Q: What does PBEsol give for LiCdPSe4 (No. 82)?
A: The lowest zone-center optical phonon frequency (negative if imaginary) is 34.41 cm-1, the one-third of the trace of the high-frequency dielectric tensor is 5.968, the n_∞ (orientational average) is 2.443 and the extraordinary minus ordinary refractive index is 0.009.

Task: estimate the PBEsol result for CdN6 (C2).
Answer: lowest zone-center optical phonon frequency (negative if imaginary) 50.62 cm-1, one-third of the trace of the high-frequency dielectric tensor 3.470 and n_∞ (orientational average) 1.863

Task: estimate the r2SCAN+rVV10 result for Sn2PtSSe5 (P3m1) (at 4 GPa).
Answer: lowest zone-center optical phonon frequency (negative if imaginary) 32.88 cm-1

Task: estimate the PET-OMAD-S (machine-learned potential) result for TaVNi6 (No. 65) (+3% strain applied along the [100] axis).
Answer: lowest zone-center optical phonon frequency (negative if imaginary) 110.0 cm-1

Q: What does HISS give for TiGa2Al3 (No. 115)?
A: The lowest zone-center optical phonon frequency (negative if imaginary) is 93.27 cm-1.

Task: estimate the r2SCAN result for Sr2EuCaMg2 (No. 139) (remark: not the ground state).
Answer: lowest zone-center optical phonon frequency (negative if imaginary) 47.96 cm-1

Q: What does HSE06 give for Y2PTe (R-3m)?
A: The lowest zone-center optical phonon frequency (negative if imaginary) is 126.1 cm-1.

Task: estimate the PBEsol result for W3Cu2Al3 (No. 156).
Answer: lowest zone-center optical phonon frequency (negative if imaginary) 91.90 cm-1, ρ_ph(300 K) in the ab plane 69.45 micro-ohm cm, phonon-limited resistivity along the c axis at 300 K 175.3 micro-ohm cm, electron-phonon coupling strength λ 0.749 and electron mean free path at 300 K 2.352 nm

Task: estimate the CHGNet 0.3.0+D3(BJ) (machine-learned potential) result for ordered WS1.25Se0.75 (No. 156).
Answer: lowest zone-center optical phonon frequency (negative if imaginary) 11.55 cm-1

Task: estimate the r2SCAN result for RhSn (No. 194).
Answer: lowest zone-center optical phonon frequency (negative if imaginary) 142.2 cm-1

Q: What does r2SCAN+D3(BJ) give for HP1-SiS2 (P21/c)?
A: The lowest zone-center optical phonon frequency (negative if imaginary) is 83.44 cm-1.

Q: What does PBEsol give for Sc3Se2S (No. 71) (-1% strain applied along the [001] axis)?
A: The lowest zone-center optical phonon frequency (negative if imaginary) is 83.48 cm-1.

Q: What does AM05 give for SnSe2 (I-42d) (-4.5% uniaxial strain along [110])?
A: The lowest zone-center optical phonon frequency (negative if imaginary) is 31.06 cm-1.

Task: estimate the PET-OMat-S (machine-learned potential) result for MgAu2Al (P63/mmc).
Answer: lowest zone-center optical phonon frequency (negative if imaginary) 12.44 cm-1

Q: What does PET-OMat-S+D3(BJ) (machine-learned potential) give for Ba4Li3AgSb4 (No. 44)?
A: The lowest zone-center optical phonon frequency (negative if imaginary) is 51.35 cm-1.

Q: What does PBEsol give for CaCrMnP2 (No. 119)?
A: The lowest zone-center optical phonon frequency (negative if imaginary) is 197.5 cm-1.

Q: What does HSE06 give for Cs2TiSe3 (No. 63) (biaxially strained by +1% in the (010) plane)?
A: The lowest zone-center optical phonon frequency (negative if imaginary) is 31.26 cm-1.

Q: What does MACE-MPA-0 (machine-learned potential) give for ordered Zr0.5Hf0.5Zn2 (No. 216)?
A: The lowest zone-center optical phonon frequency (negative if imaginary) is 91.86 cm-1.

Task: estimate the LDA result for SrIn2H2 (No. 164).
Answer: lowest zone-center optical phonon frequency (negative if imaginary) 89.14 cm-1

Q: What does MACE-MPA-0 (machine-learned potential) give for InAl2BSb4 (No. 156)?
A: The lowest zone-center optical phonon frequency (negative if imaginary) is 34.23 cm-1.

Q: What does GFN1-xTB (tight binding) give for AgCu8 (I4/mmm)?
A: The lowest zone-center optical phonon frequency (negative if imaginary) is 37.51 cm-1.

Q: What does MACE-MPA-0 (machine-learned potential) give for NiAs-type NbS (P63/mmc) (+3% biaxial strain in the (10-10) plane)?
A: The lowest zone-center optical phonon frequency (negative if imaginary) is 89.67 cm-1.

Task: estimate the r2SCAN result for GaAlN2 (P4/nmm) (at 8 GPa).
Answer: lowest zone-center optical phonon frequency (negative if imaginary) 165.6 cm-1, average κ_L at 300 K 28.18 W m-1 K-1, κ_L perpendicular to c at 300 K 30.84 W m-1 K-1, c-axis lattice thermal conductivity at 300 K 22.85 W m-1 K-1 and mean phonon thermal conductivity κ_ph at 300 K, excluding phonon-isotope scattering 28.41 W m-1 K-1

Q: What does vdW-DF3-opt1 give for monoclinic calcium acetylide-III?
A: The lowest zone-center optical phonon frequency (negative if imaginary) is 94.34 cm-1.